{"compound": "4H-SiC", "space_group": "P63mc", "system": "F on C's site next to vanadium (V, which isn't a vacancy) on Si's site, 4H polytype, charge -1, spin 3/2, on the hexagonal site of Si and the quasi-cubic site of C, about Cs symmetry, nucleus: V with 1 F at 1.97 Å and 3 C at 2.04 to 2.13 Å, part of the defect and with the most spin", "method": "PBEsol on HSE06 geometries", "spin density integrated over the atom's Voronoi cell [electrons]": 2.033}
{"compound": "monoclinic hafnium oxide", "system": "Li–Ti defect pair (Liᵢ–Ti_Hf), charge 0, spin 1/2, about C1 symmetry, nucleus: Hf with 7 O at 2.04 to 2.25 Å, 3.37 Å from the atom with the most spin", "method": "DD-PBE0 on HSE06 geometries", "spin density integrated over the atom's Voronoi cell [electrons]": 0.002}